We ran HSE06 on MgBeSe₂ (No. 122) and found that its calculated band gap is 3.62 eV.
When Mg4Ag5In (R-3m) is calculated with r2SCAN, the calculated band gap is 0.00 eV.
When MgB₂O₄ (No. 15) is calculated with HSE06, the calculated band gap is 8.68 eV.
We ran HSE06 on Sc₅AsTe₅ (No. 12) and found that its calculated band gap is 0.00 eV.
We ran HSE06 on Ba₂₄NbMo₇O₄₈ (No. 1) and found that its calculated band gap is 2.38 eV.
When Mg₃HgCd₈Te₁₂ (No. 1) is calculated with HSEsol, the calculated band gap is 1.68 eV.
We ran HSE06 on Tl8SeS7O24F8 (Cm) and found that its calculated band gap is 5.50 eV.
When KCdSb (P4/nmm) is calculated with r2SCAN+rVV10 (remark: without spin-orbit coupling), the calculated band gap is 0.08 eV.
We ran HSE06 on RaLaAuS₃ (No. 63) and found that its calculated band gap is 2.60 eV.
We ran r2SCAN on Sr5SnNb36O96 (Pm) and found that its calculated band gap is 2.38 eV.
We ran DD-r2SCANH with spin-orbit coupling on Ca₄ZnO₅ (No. 79) and found that its calculated band gap is 6.17 eV.
We ran G0W0 with spin-orbit coupling on K2Sn2S3 (I213) and found that its calculated band gap is 1.90 eV.